Calculated properties

A substitutional Ga atom in hexagonal close-packed Al (substituted fraction x = 1/48) was studied in DFT (r2SCAN), where its substitution energy equals 0.23 eV.

Within hybrid DFT (HSE06), Ca replacing Mg (13-fold site) in Mg₂Si (Pnma, no. 62) (substituted fraction x = 1/32) (remark: doubtful: it includes the strain energy of another functional's geometry) is found to have a substitution energy of -0.98 eV.

Cl replacing N (site 5 of 8) in Cr₂TiNbN₄ (P1, no. 1) (substituted fraction x = 1/16) was studied in DFT (r2SCAN) (remark: doubtful: it includes the strain energy of another functional's geometry), where its substitution energy equals 4.10 eV.

In substituting for Mg in MgRh2 (Fd-3m) (1 in 8) was studied in MS0 (remark: doubtful: it includes the strain energy of another functional's geometry), where its substitution energy equals 0.54 eV.

Within DFT-PBEsol, S replacing O in karelianite (V₂O₃) (substituted fraction x = 1/24) (remark: doubtful: the cells may be in different spin or electronic states, so their differences needn't come from the stated change) is found to have a substitution energy of 4.27 eV.

Within DFT (LDA), Cl replacing Se in Pb₂SeS (P4/mmm, no. 123) (doped at 1 in 8, biaxially strained by +0.75% in the (001) plane) (remark: doubtful: it includes the strain energy of another functional's geometry) is found to have a substitution energy of -0.51 eV.

In replacing Ta in trirutile-type NiTa₂O₆ (substituted fraction x = 1/8) was studied in r²SCAN+rVV10, where its substitution energy equals 7.39 eV.

Mg replacing Ga (site 1 of 2) in 2H ε-GaSe (substituted fraction x = 1/16) was studied in PET-OMat-S+D3(BJ) (machine-learned potential), where its substitution energy equals 0.06 eV.

Fe replacing Ni in Ti₄NiC₂ (Cmcm, no. 63) (substituted fraction x = 1/6) was studied in hybrid DFT (HSE06), where its substitution energy equals 1.75 eV.

Within PET-OMAD-S (machine-learned potential), Mg replacing In (site 2 of 2) in ScIn₂GaN₄ (R3m, no. 160) (substituted fraction x = 1/8) is found to have a substitution energy of -1.66 eV.

Pt replacing Ni in MnPdNiAu (I4̄m2, no. 119) (substituted fraction x = 1/8) was studied in DFT (r2SCAN) (remark: doubtful), where its substitution energy equals -0.59 eV.

Within hybrid DFT (HSE06), Te replacing As in Fr₃Cu₃As₂ (R3̄m, no. 166) (substituted fraction x = 1/8) (remark: doubtful) is found to have a substitution energy of 0.39 eV.

Au replacing Mg in MgZn₃Si₂O₈ (Imm2, no. 44) (substituted fraction x = 1/4) was studied in r²SCAN+D3(BJ), where its substitution energy equals 7.94 eV.

Sc replacing Gd in hexagonal Gd₂O₃ (substituted fraction x = 1/12) was studied in DFT (r2SCAN) (remark: doubtful: it includes the strain energy of another functional's geometry), where its substitution energy equals 0.20 eV.

As replacing Ge (site 1 of 4) in LaYNi₂Ge₄ (C2, no. 5) (substituted fraction x = 1/16) was studied in hybrid DFT (HSE06), where its substitution energy equals -0.27 eV.

Pb replacing In in MgInAlTe₄ (I4̄, no. 82) (substituted fraction x = 1/5) was studied in DFT-PBEsol, where its substitution energy equals 0.89 eV.

Be replacing Al in InGa₂AlAs₄ (Amm2, no. 38) (substituted fraction x = 1/4) was studied in DFT-PBEsol, where its substitution energy equals 0.98 eV.

Cd replacing In (4-fold site) in MgLa₂Zn₄In₃ (C222, no. 21) (substituted fraction x = 1/9) was studied in hybrid DFT (HSE06) (remark: doubtful: it includes the strain energy of another functional's geometry), where its substitution energy equals 0.52 eV.

Zn replacing Mn in V₂CrMn (P4/mmm, no. 123) (substituted fraction x = 1/8) was studied in DFT-PBEsol, where its substitution energy equals 1.36 eV.

Si substituting for As (next to 4 Ga) in InGa2P2As (Pmm2) (1 in 4) was studied in DFT (r2SCAN), where its substitution energy equals 1.76 eV.

Within DFT (r2SCAN), Te replacing Sb in FrPbSb (C2/m, no. 12) (substituted fraction x = 1/12) is found to have a substitution energy of -0.63 eV.

Within MACE-MPA-0 (machine-learned potential), Zn replacing Al (10-fold site) in NiAl₂ (I4/mmm, no. 139) (substituted fraction x = 1/20) is found to have a substitution energy of 0.84 eV.

Au replacing Zn in Fe₃ZnC (Pm3̄m, no. 221) (substituted fraction x = 1/8) was studied in MACE-MPA-0 (machine-learned potential), where its substitution energy equals 0.46 eV.

Within PET-MAD-S 1.6 (machine-learned potential), Al replacing Ga in HgGa₂Po₄ (I4̄2m, no. 121) (substituted fraction x = 1/10) is found to have a substitution energy of -0.20 eV.